First-principles data

We ran r2SCAN+rVV10 on a single Ir adatom on Cu(110) under 1.5% of biaxial tension (remark: this method missed its lab check on metal adatoms; the adatom is metastable, as it's lower once it enters or rearranges the surface) and found that its adsorption energy from the free atom (negative if bound) is -5.581 eV.